{"formula": "Ba7Bi7O18", "sg": "P-1", "xc": "r²SCAN+U", "volume per atom [Å³/atom]": 18}
{"formula": "monoclinic Ag4Au2Ga3Al3O12", "sg": "C2/m, No. 12", "xc": "HSE06", "net magnetic moment μ [Bohr magnetons per atom]": 0.0}
{"formula": "orthorhombic Ba2ZnO3", "sg": "Imm2, No. 44", "xc": "r2SCAN", "heat of formation [eV/atom]": -2.3}
{"formula": "(10-10)-oriented trigonal Hf3TaWSi3N surface", "sg": "P-31m, No. 162", "xc": "r2SCAN", "vacuum work function [eV]": 4.7}
{"formula": "K2Au3Te3", "sg": "R32", "xc": "r2SCAN", "modulus of rigidity (G) [GPa]": 11, "Young's modulus [GPa]": 29}
{"formula": "tetragonal NiPt3Si2", "sg": "P-4m2, No. 115", "xc": "r2SCAN", "heat of formation [eV/atom]": -0.6}
{"formula": "cubic boron nitride", "xc": "HSE06", "theoretical band gap [eV]": 5.8, "lab value": "band gap 6.4 eV (zincblende, 300 K, indirect)"}
{"formula": "(211)-oriented cubic Ca4Pt7Ga6 surface", "sg": "Im-3m, No. 229", "xc": "r2SCAN", "vacuum work function [eV]": 3.4}
{"formula": "(010)-oriented orthorhombic Ni23Ge6Se4 surface", "sg": "C222, No. 21", "case": "spin-unpolarized", "xc": "r2SCAN", "vacuum work function [eV]": 4.5}
{"formula": "tetragonal WCrSn", "sg": "P4/nmm, No. 129", "xc": "r2SCAN", "heat of formation [eV/atom]": 0.3}
{"formula": "IrCu", "sg": "P-3m1", "case": "(0001) surface", "xc": "r2SCAN", "hydrogen adsorption energy calculated with the r²SCAN functional [eV]": -0.35, "ΔE_CO* (r2SCAN) [eV]": -1.01, "r2SCAN adsorption energy of H relative to that of CO [eV]": 0.67}
{"formula": "tetragonal CuMnSe2", "sg": "I-42d, No. 122", "xc": "r2SCAN", "theoretical band gap [eV]": 0.0}
{"formula": "monoclinic Cs3TlNi2Te3S", "sg": "P2_1, No. 4", "xc": "r2SCAN", "net magnetic moment μ [Bohr magnetons per atom]": 0.0}
{"formula": "cubic Sc2Ni", "sg": "Fd-3m, No. 227", "case": "compare: structure", "xc": "LDA", "volume V calculated within the local density approximation (LDA) [Å³/atom]": 16.99, "LDA formation energy [eV/atom]": -0.376}
{"formula": "CaFeVSb2(PO4)6", "sg": "R3", "xc": "r²SCAN+U", "density ρ [g/cm^3]": 3.58}
{"formula": "(001)-oriented tetragonal CsSc4GeO2Te2 surface", "sg": "P4/mmm, No. 123", "xc": "r2SCAN", "vacuum work function [eV]": 0.9}